{"formula": "CdAlSbSe", "sg": "R3m", "case": "(11-20) surface, 6.5 Å film", "xc": "r2SCAN", "surface energy [J/m²]": 0.5}
{"formula": "Y₂MgGeO₆(11-20) slab", "sg": "No. 148", "case": "5.4 Å thick film", "xc": "r2SCAN", "computed smallest direct gap [eV]": 3.809}